With r2SCAN with the coupling to phonons, we obtain for trigonal Sc₃ZrTc₈ (No. 156) an electronic heat capacity coefficient γ_el (r2SCAN functional) of 109.97 mJ/(mol K²).